r2SCAN gives a (110)-oriented film of Y<sub>2</sub>ZnIn (about 10 Å thick, with Pb for the outermost In) a density of states N(E) averaged over approximately E<sub>F</sub> ± 0.2 eV of 0.526 states/eV per atom.
r2SCAN gives the (100) surface of CaMgBi [I4/mmm] (4.5 Å film) a surface energy γ of 0.69 J m-2.